We ran r2SCAN on Cs3Er(PO4)2 (space group No. 164) (remark: 4f levels left out) and found that its theoretical energy gap is 5.67 eV. We ran r2SCAN + spin-orbit coupling on BaAcNpN4 (space group No. 107) and found that its spin splitting of the valence band is 39 meV, its spin splitting Δ_CB is 13 meV and its CB spin-splitting coefficient α is 0.17 eV Å. We ran r2SCAN on Ti2CrRh9 (space group P4/mmm) and found that its avg. Bader charge (Ti) is 1.56 e, its avg. Bader charge (Cr) is 1.03 e and its avg. Bader charge (Rh) is -0.46 e. When Zr2Co3Pt (space group R-3m) is calculated with r2SCAN, the electronic DOS at the Fermi energy is 0.80 per eV per atom.